DFT-PBEsol run on tetragonal diplatinum silicide in No. 139, disorder due to antisite defects, LRO parameter 0.75, ordered = 1, random = 0 (remark: even the perfect host changes shape in PBEsol, so it may not keep this structure; the lattice partly rebuilt itself on relaxing; a cell changed shape, which a film might not allow) finished: density of states at the Fermi level = 0.36 states/(eV atom), energy above the perfect crystal = 0.197 eV/atom
PBEsol + non-self-consistent spin-orbit coupling on rescaled r2SCAN geometries run on cubic silver in No. 225, unsupported (111) film with a thickness of 1.19 nm, made, 5 ML thick finished: density of states at the Fermi level = 0.277 states/(eV atom)
DFT-PBEsol run on Ta2Si in I4/mcm, randomly placed Ta atoms on Si sites, 6.2 per 100 lattice sites, or 19% of the Si sites (remark: many defects may have changed form on relaxing) finished: density of states at the Fermi level = 0.68 states/(eV atom)
LDA on PBEsol geometries run on cubic osmium monosilicide in No. 221, randomly distributed Os vacancies, concentration 12% on the osmium sublattice, 6.1 per 100 sites overall finished: density of states at the Fermi level = 0.23 states/(eV atom)
LDA on PBEsol geometries run on tetragonal Ru2Al3 in No. 139, randomly distributed Ru vacancies, concentration 15% on the ruthenium sublattice, 6.0 per 100 sites overall finished: density of states at the Fermi level = 0.33 states/(eV atom)
DFT-r2SCAN run on hexagonal palladium silicide in No. 189, unsupported (0001) film with a thickness of 0.55 nm, made, 3 atomic planes, top and bottom Pd/Si-terminated and truncated 1.75 Å above the next Pd/Si plane finished: density of states at the Fermi level = 0.761 states/(eV atom)
r2SCAN on PBEsol geometries run on TaC in Fm-3m, randomly placed N atoms on C sites, 2.9 per 100 lattice sites, or 6% of the C sites finished: density of states at the Fermi level = 0.31 states/(eV atom)
DFT-PBEsol run on cubic zirconium nitride in No. 225, random distribution of Al on the Zr sublattice, concentration 6% on the zirconium sublattice, 2.9 per 100 sites overall finished: density of states at the Fermi level = 0.33 states/(eV atom)
LDA on PBEsol geometries run on cubic ScAl in No. 221, random distribution of Sc on the Al sublattice, concentration 12% on the aluminum sublattice, 6.1 per 100 sites overall (remark: run without spin, though such a defect may be magnetic) finished: density of states at the Fermi level = 0.78 states/(eV atom)
DFT-PBEsol run on cubic trichromium silicide in No. 223, disorder due to antisite defects, LRO parameter 0.75, ordered = 1, random = 0 finished: density of states at the Fermi level = 0.79 states/(eV atom), energy above the perfect crystal = 0.126 eV/atom
RPBE on rescaled r2SCAN geometries run on tetragonal niobium arsenide in No. 109, unsupported (100) film with a thickness of 1.21 nm, made, 7 ML thick (remark: functionals differ widely on its moments) finished: density of states at the Fermi level = 0.503 states/(eV atom)
r2SCAN on PBEsol geometries run on cubic nickel disilicide in No. 225, random distribution of C on the Si sublattice, concentration 4% on the silicon sublattice, 2.9 per 100 sites overall finished: density of states at the Fermi level = 0.24 states/(eV atom)
DFT-r2SCAN run on cubic tungsten in No. 229, unsupported (110) film with a thickness of 2.24 nm, made, 10 ML thick finished: density of states at the Fermi level = 0.499 states/(eV atom)
DFT-r2SCAN run on cubic cobalt disilicide in No. 225, unsupported (111) film with a thickness of 1.53 nm, made, atomic layers: 15, termination: Si on Co (both surfaces), as-cut outer layer spacing: 0.77 Å finished: density of states at the Fermi level = 0.456 states/(eV atom)
PBEsol on rescaled r2SCAN geometries run on cubic copper in No. 225, unsupported (100) film with a thickness of 0.72 nm, made, 4 atomic layers thick, top surface covered by an ordered nitrogen overlayer at 7.8 atoms nm⁻² finished: density of states at the Fermi level (per atom of the conductor) = 0.302 states/(eV atom)
r2SCAN on PBEsol geometries run on cubic hafnium nitride in No. 225, random distribution of C on the N sublattice, concentration 24% on the nitrogen sublattice, 12.0 per 100 sites overall finished: density of states at the Fermi level = 0.25 states/(eV atom)